First-principles data

θ-Al2O3, (F_{O}–V_{O}) defect complex, charge 0, spin 1/2, on the O site with 3 Al at a mean 1.83 Å and the O site with 3 Al at a mean 1.79 Å, about C1 symmetry, nucleus: F with 3 Al at 1.92 to 2.14 Å, part of the defect, 2.14 Å from the atom with the most spin by HSE06 (remark: in a test radical the isotropic part was over 25% off the all-electron value) -> a_iso(¹⁹F) 315 MHz, anisotropic ¹⁹F hyperfine constant b (A∥ = a + 2b) 22.0 MHz
GaN, (F_{N}–Mg_{Ga}) defect complex, charge 0, spin 1/2, about C1 symmetry, nucleus: F with 1 Mg at 1.99 Å and 2 Ga at 2.02 to 2.03 Å, part of the defect, 2.69 Å from the atom with the most spin by HSE06 (remark: this charge is never the stable one; in a test radical the isotropic part was over 25% off the all-electron value) -> a_iso(¹⁹F) 1210 MHz, anisotropic ¹⁹F hyperfine constant b (A∥ = a + 2b) 92.4 MHz
beta-Ga2O3 in C2/m, F on O's site next to Ti on Ga's site, charge +1, spin 1/2, on the O site with 3 Ga at a mean 1.91 Å and the Ga site with 6 O at a mean 2.00 Å, about C1 symmetry, nucleus: F with 1 Ga at 1.93 Å and 1 Ti at 2.14 Å, part of the defect, 2.14 Å from the atom with the most spin by r2SCAN on HSE06 geometries (remark: in a test radical the isotropic part was over 25% off the all-electron value) -> a_iso(¹⁹F) 12.4 MHz, anisotropic ¹⁹F hyperfine constant b (A∥ = a + 2b) 11.8 MHz
monoclinic HfO2 in P21/c, F on O's site next to Sr on Hf's site, charge 0, spin 1/2, on the O site with 3 Hf at a mean 2.08 Å, about C1 symmetry, nucleus: F with 2 Hf at 2.07 to 2.20 Å and 1 Sr at 2.30 Å, part of the defect, 3.09 Å from the atom with the most spin by r2SCAN on HSE06 geometries (remark: this charge is never the stable one; in a test radical the isotropic part was over 25% off the all-electron value) -> a_iso(¹⁹F) -0.49 MHz, anisotropic ¹⁹F hyperfine constant b (A∥ = a + 2b) 1.63 MHz
bixbyite In2O3 in Ia-3, Mo on In's site next to interstitial F, charge 0, spin 1, on the In site with 6 O at a mean 2.19 Å, about C1 symmetry, nucleus: F with 1 Mo at 2.07 Å, 2 In at 2.23 to 2.31 Å and 2 O at 2.33 to 2.37 Å, part of the defect, 2.07 Å from the atom with the most spin by r2SCAN on HSE06 geometries (remark: in a test radical the isotropic part was over 25% off the all-electron value) -> a_iso(¹⁹F) 14.5 MHz, anisotropic ¹⁹F hyperfine constant b (A∥ = a + 2b) 12.1 MHz
monoclinic ZrO2, (Cl_{O}–F_{O}) defect complex, charge -1, spin 1/2, on the O site with 3 Zr at a mean 2.09 Å and the O site with 3 Zr at a mean 2.09 Å, about C1 symmetry, nucleus: F with 3 Zr at 2.16 to 2.35 Å, part of the defect, 4.63 Å from the atom with the most spin by r2SCAN on HSE06 geometries (remark: this charge is never the stable one; in a test radical the isotropic part was over 25% off the all-electron value) -> a_iso(¹⁹F) 5.66 MHz, anisotropic ¹⁹F hyperfine constant b (A∥ = a + 2b) 1.91 MHz
4H-SiC in P63mc, (B_{C}–F_{i}) defect complex, 4H polytype, charge -1, spin 1/2, on the quasi-cubic site of C, about Cs symmetry, nucleus: F with 3 Si at 1.88 to 1.93 Å and 1 B at 2.14 Å, part of the defect, 2.14 Å from the atom with the most spin by r2SCAN on HSE06 geometries (remark: this charge is never the stable one; in a test radical the isotropic part was over 25% off the all-electron value) -> a_iso(¹⁹F) 435 MHz, anisotropic ¹⁹F hyperfine constant b (A∥ = a + 2b) 203 MHz